monoclinic NiPt5Si8V2 (space group Pm, monoclinic) / revTPSS / net spin moment: 0.2 μB per atom
L10 FeNi / DFT (PBEsol) / net spin moment: 1.6 μB per atom [measured: Fe0.5Ni0.5 (alloy, Fm-3m): saturation moment per atom = 1.56 μB (single crystal, 300 K, disordered, volume magnetization)]
Co2I3Cl, sheet / optB86b-vdW / net spin moment: 0.9 μB per atom
orthorhombic Co9Cu (space group Amm2, orthorhombic), (0 1 0) surface plane, film thickness 18.8 Å / DFT (PBE) / net spin moment: 1.5 μB per atom